DFT results

We ran DFT (PBE) on the (010) surface of Ti2SiGe (space group C2/m) (5.5 Å film) and found that its DOS within ~0.2 eV of E_F is 0.995 states/eV per atom. We ran DFT-LDA on the (100) surface of GaSb (space group I-4m2) (13.6 Å film) and found that its DOS within ~0.2 eV of E_F is 0.443 states/eV per atom. We ran DFT (PBEsol) on NbMo (space group Cmmm) and found that its DOS within ~0.2 eV of E_F is 0.614 states/eV per atom and its mean magnitude of the group velocity on the Fermi surface is 7.784 10⁵ m/s. We ran DFT (PBE) on a (001)-oriented film of nickel monosilicide (NiSi) (about 8 Å thick, with Ti for the outermost Ni) and found that its DOS within ~0.2 eV of E_F is 0.774 states/eV per atom.